Calculated properties

Calculations on a thin (11-20)-oriented layer of MgTi3O6 (thickness ≈ 8 Å, indices referred to the ordered cell, Se substituted for the outermost O) with DFT (PBEsol) yield a conduction band minimum below the vacuum level of 4.92 eV.
With DFT (PBEsol), we obtain for the (110) facet of monoclinic Lu2Zr2O7 (#12) (16.3 Å thin film) a conduction band minimum below the vacuum level of 3.17 eV.
Calculations on the (001) facet of orthorhombic CoGeTe (#61) (11.0 Å thin film) with HISS+SOC yield a conduction band minimum below the vacuum level of 4.38 eV.
Calculations on the (001) facet of wolframite InTaO4 (10.3 Å thin film) with HSEsol yield a conduction band minimum below the vacuum level of 3.63 eV.
With DFT (PBEsol), we obtain for the (010) facet of monoclinic Ga2SeTe2 (#9) (7.0 Å thin film) a conduction band minimum below the vacuum level of 3.90 eV.
With HSE12, we obtain for the (010) facet of monoclinic InAl4As2Sb3 (#8) (4.3 Å thin film) a conduction band minimum below the vacuum level of 3.38 eV.
With r2SCAN meta-GGA, we obtain for the (110) facet of tetragonal LiGaO2 (#122) (7.9 Å thin film) a conduction band minimum below the vacuum level of 3.26 eV.
With DFT (PBEsol), we obtain for the (100) facet of tetragonal Cu2CdGeS4 (#121) (8.2 Å thin film) a conduction band minimum below the vacuum level of 4.96 eV.
With r²SCAN+D3(BJ), we obtain for a freestanding sheet of monoclinic Hf3Se4Te2 (#12) (2 layers thick) a conduction band minimum below the vacuum level of 4.89 eV.
With r²SCAN+D3(BJ), we obtain for a freestanding sheet of monoclinic ordered W0.5Mo0.5S2 (#8) (layer count 1) a conduction band minimum below the vacuum level of 4.17 eV.
Calculations on the (001) facet of tetragonal CsTl2NbTe4 (#121) (13.5 Å thin film) with r2SCAN meta-GGA yield a conduction band minimum below the vacuum level of 3.62 eV.
Calculations on the (11-20) facet of rhombohedral Cd5SSe3Te (#160) (6.5 Å thin film) with PBEsol+D3 yield a conduction band minimum below the vacuum level of 3.87 eV.
With HSE06 hybrid DFT, we obtain for the (100) facet of orthorhombic Fr4RbBr5 (#71) (10.2 Å thin film) a conduction band minimum below the vacuum level of 1.47 eV.
Calculations on the (100) surface of LiCaBi (Pnma) (11.5 Å film) with mBEEF (remark: doubtful: the cell's symmetry or starting geometry may have kept it from a lower structure) yield a conduction band minimum below the vacuum level of 2.93 eV.
With DFT-LDA, we obtain for a freestanding sheet of trigonal As2Se3 (#164) (2 layers thick) a conduction band minimum below the vacuum level of 4.84 eV.
With TASK, we obtain for the (100) surface of Ca2BeN2 (I4/mmm) (7.0 Å film) a conduction band minimum below the vacuum level of 0.96 eV.
Calculations on the (100) facet of tetragonal perovskite CsSrCl3 (15.5 Å thin film) with DFT (PBEsol) yield a conduction band minimum below the vacuum level of 2.11 eV.
With optPBE-vdW, we obtain for a freestanding sheet of monoclinic MgBrAt (#12) (2 layers thick) a conduction band minimum below the vacuum level of 3.10 eV.
With r2SCAN meta-GGA, we obtain for the (11-20) facet of hexagonal LiSrP (#194) (4.3 Å thin film) a conduction band minimum below the vacuum level of 1.86 eV.
With HSE06 hybrid DFT, we obtain for the (11-20) surface of CaMgCu2P2 (P-3m1) (3.9 Å film) a conduction band minimum below the vacuum level of 3.30 eV.
With HISS, we obtain for substitutional sulfur on the tellurium site (S_Te) in a sheet of ScTeI (on 1 of 12 sublattice sites) (remark: doubtful) a conduction band minimum below the vacuum level of 4.01 eV.
Calculations on the (100) surface of FrCdP (P4/nmm) (9.0 Å film) with BEEF-vdW yield a conduction band minimum below the vacuum level of 3.01 eV.
Calculations on a freestanding sheet of monoclinic HfZrSSe3 (#8) (2 layers thick) with HISS (remark: doubtful) yield a conduction band minimum below the vacuum level of 5.04 eV.
Calculations on the (100) facet of tetragonal Cs2VF4 (#139) (4.2 Å thin film) with HSE06 hybrid DFT (remark: not the ground state) yield a conduction band minimum below the vacuum level of 0.74 eV.
Calculations on the (11-20) surface of HfWSi2C4 (P3m1) (8.0 Å film) with HSE06 hybrid DFT (remark: doubtful: this k-mesh is coarse for a metal) yield a conduction band minimum below the vacuum level of 3.79 eV.
With HSE06 hybrid DFT, we obtain for the (001) facet of orthorhombic CaZrO3 (8.3 Å thin film) a conduction band minimum below the vacuum level of 1.57 eV.
With HSE06 hybrid DFT, we obtain for a thin (110)-oriented layer of Ti3Te4 (around 7 angstroms thick, outermost tellurium swapped out for sulfur) (remark: doubtful) a conduction band minimum below the vacuum level of 4.35 eV.
In experiments on ZnSe (cubic, F-43m), the electron affinity is 4.09 eV. Calculations on the (010) surface of ZnSe (Pmmn) (12.3 Å film) with r2SCAN meta-GGA yield a conduction band minimum below the vacuum level of 3.69 eV.
With PBEsol+D3, we obtain for the (010) surface of Al2PN (Cm) (10.4 Å film) a conduction band minimum below the vacuum level of 3.14 eV.
With r²SCAN+D3(BJ)-ATM, we obtain for the (010) surface of MgZnTe2 (Pna21) (17.7 Å film) a conduction band minimum below the vacuum level of 3.01 eV.
With HISS, we obtain for the (001) facet of orthorhombic RbSrCl3 (#62) (11.4 Å thin film) a conduction band minimum below the vacuum level of 1.70 eV.
Calculations on the (110) facet of tetragonal Al2CO (#122) (4.7 Å thin film) with HSE06 hybrid DFT yield a conduction band minimum below the vacuum level of 3.95 eV.